First-principles data

When silver(I) nitrite (AgNO₂) (#44) (uniaxially strained by -1.2% along [100]) is calculated with rev-vdW-DF2, the effective mass of electrons is 1.56 mₑ.
We ran DFT-PBEsol on Hf2ZrTiO8 (Cm) (at 4 GPa) and found that its effective mass of electrons is 0.97 mₑ.
When BaCaHf2O6 (P4/mmm) is calculated with DFT-PBEsol, the effective mass of electrons is 0.47 mₑ.
When Ge₂SnTiO₆ (#123) is calculated with DFT-PBEsol, the effective mass of electrons is 0.28 mₑ.
When Mg3ZnSe4 (R-3m) is calculated with DFT-PBEsol, the effective mass of electrons is 0.26 mₑ.
We ran DFT-PBEsol on Ca₂H₃PO₆ (#189) (uniaxially strained by +3.6% along [0001]) and found that its effective mass of electrons is 0.50 mₑ.
We ran DFT (r2SCAN) on K4ZnAsP (R3m) (-1.5% uniaxial strain along [11-20]) and found that its effective mass of electrons is 0.28 mₑ.
We ran rev-vdW-DF2 on PbGeO₂ (#99) and found that its effective mass of electrons is 0.29 mₑ.